First-principles data

tetragonal AgCu$_{3}$Rh$_{2}$ in P4/mmm, no. 123 (lattice parameters set to Rh$_{2}$AgZn$_{3}$ values) was studied in DFT-PBEsol, where its magnetic moment equals 0.23 μB/atom.
orthorhombic AlCoCu$_{2}$ in Pmmm, no. 47 was studied in DFT-PBEsol (remark: without LO-TO splitting), where its ω$_{max}$(Γ) equals 327 cm⁻¹.
Within hybrid DFT (HSE06), orthorhombic CuSn$_{4}$ in Ccce, no. 68 is found to have an atomic volume of 24.0 A^3/atom.
Within r2SCAN+rVV10, GeBi4STe6 in P-3m1 is found to have a harmonic average of the effective mass of holes over crystal directions of 0.186 m_0.
Within PET-MAD-S 1.6 (machine-learned potential), Ga5N4P in Imm2 is found to have an incompressibility of 155 GPa.
Within DFT (r2SCAN), orthorhombic BGa$_{2}$P$_{3}$ in Cmc2$_{1}$, no. 36 is found to have a B–neighbour distance averaged over the 4 closest atoms of 2.005 Å.
Within DFT (r2SCAN), KLi2SbSe3S in Cm (remark: without LO-TO splitting) is found to have an ω$_{max}$(Γ) of 367 cm⁻¹.
Within hybrid DFT (HSE06), rhombohedral Al$_{4}$As$_{7}$Ga$_{4}$N in R3m, no. 160 is found to have an atomic volume of 21.4 A^3/atom.
Within MACE-MPA-0 (machine-learned potential), monoclinic HfNZr$_{2}$ in C2, no. 5 (+1% axial strain along [100] at fixed cross-section) is found to have a lowest q = 0 optical phonon frequency ν$_{opt}$ (minus sign if imaginary) of 77.62 cm⁻¹.
Within HISS, orthorhombic Cu$_{4}$TaTi in Immm, no. 71 is found to have a calculated band gap of 0.00 eV.
Within hybrid DFT (HSE06), tetragonal AlNi$_{7}$ in I4/mmm, no. 139 (+0.75% (100) biaxial strain) is found to have a magnetic moment of 0.63 μB/atom.
Within hybrid DFT (HSE06), trigonal STeZn$_{2}$ in P3m1, no. 156 (uniaxial strain ε = +3% along [11-20]) is found to have a lowest q = 0 optical phonon frequency ν$_{opt}$ (minus sign if imaginary) of 36.69 cm⁻¹.
Within SevenNet-l3i5 (machine-learned potential), trigonal AgCuPd in P3m1, no. 156 is found to have a polycrystalline shear modulus in the Voigt-Reuss-Hill approximation of 38.09 GPa, an E$_{Hill}$ of 104.3 GPa, an elastic stiffness coefficient c$_{11}$ of 204.7 GPa, an elastic stiffness coefficient c$_{12}$ of 112.0 GPa, an elastic stiffness coefficient c$_{13}$ of 88.82 GPa and an elastic stiffness coefficient c$_{33}$ of 214.6 GPa.
Within WC, BaSrAl2Ga2O8 in P-3 (-0.5% biaxial strain in the (0001) plane) is found to have an atomic volume of 14.0 A^3/atom.
monoclinic IrSnTe in P2$_{1}$/c, no. 14 ((001) in-plane biaxial strain of -4.5%, no out-of-plane cell relaxation) was studied in DFT (r2SCAN), where its mean nearest-neighbour distance equals 2.562 Å, its d$_{min}$(Te–first shell) equals 2.550 Å and its distance from tellurium to the furthest atom in its first coordination sphere equals 2.814 Å.
Within LAK, monoclinic AsBiPSbTi$_{4}$ in P2/m, no. 10 (-3% (001) biaxial strain) is found to have a density of states N(E) averaged over approximately E$_{F}$ ± 0.2 eV of 0.622 states/eV per atom.